compound, space group, method, incompressibility [GPa]
Nb4Ta3Mo2, P-3m1, r2SCAN, 203